Simulation summary

Within hybrid DFT (HSE06), the (100) surface of CaYZn4 [Immm] (8.8 Å film) (remark: doubtful: it includes the strain energy of another functional's geometry) is found to have a surface energy of 1.17 J/m2.
Within r2SCAN+D3(BJ)-ATM, AgZn₄ (110) [I4/m] (8.7 Å film) is found to have a surface energy of 1.26 J/m2.
LaIrIn₂ (010) [Cmcm] (5.1 Å film) was studied in hybrid DFT (HSE06) (remark: doubtful: it includes the strain energy of another functional's geometry), where its surface energy equals 0.99 J/m2.
AgCuAl₄ (112̄0) [P3m1] (4.2 Å film) was studied in DFT-PBEsol (remark: doubtful: the cells may differ in a second way, such as a distortion that only some of them made, so their differences needn't come from the stated change), where its surface energy equals 1.18 J/m2.
Within DFT (LDA), Sc₂Pd₃Sn₂ (112̄0) [R3m] (9.1 Å film) (remark: doubtful: it includes the strain energy of another functional's geometry) is found to have a surface energy of 1.54 J/m2.
The (100) surface of Sr3AsSb [Pmmn] (7.1 Å film) was studied in hybrid DFT (HSE06), where its surface energy equals 0.75 J/m2.
Ti₄Fe (101) [I4/m] (11.0 Å film) was studied in DFT (LDA) (remark: doubtful: it includes the strain energy of another functional's geometry), where its surface energy equals 2.45 J/m2.
Ba₂Ca₇ (0001) [P3̄1m] (9.7 Å film) was studied in optB88-vdW, where its surface energy equals 0.63 J/m2.
Within DFT (r2SCAN), the (0001) surface of TaAlSi [P3212] (13.5 Å film) is found to have a surface energy of 2.11 J/m2.
AuZn₄Ga (110) [P4/mmm] (9.7 Å film) was studied in hybrid DFT (HSE06) (remark: doubtful: it includes the strain energy of another functional's geometry), where its surface energy equals 0.45 J/m2.
Within r2SCAN+rVV10, TaNiP (100) [Pnma] (6.0 Å film) is found to have a surface energy of 2.89 J/m2.
The (100) surface of SrIr2SnSb [P4/nmm] (6.6 Å film) was studied in DFT-PBEsol, where its surface energy equals 1.05 J/m2.